DFT results

With PET-OMat-S (machine-learned potential), we obtain for a (1 1 0) slab of InAgAu (space group F4̄3m) (6.8 Å film) an E_surf of 0.57 J/m2. With DFT (LDA), we obtain for a (1 1 0) slab of gallium antimonide (8.8 Å film) (remark: doubtful: it includes the strain energy of another functional's geometry) an E_surf of 0.63 J/m2.